Computed values

1. tetragonal K₅SrCaP₃ [I4̄m2]: PBE electron effective mass m* 0.19 m0
2. cubic Sr₃CaSe₄ [Pm3̄m]: PBEsol electron effective mass m* 0.37 m0
3. ZrTi3Pd4Sn4 [P-43m]: r2SCAN electron effective mass m* 0.83 m0
4. rhombohedral InBi₂GaO₆ [R3]: rSCAN electron effective mass m* 0.97 m0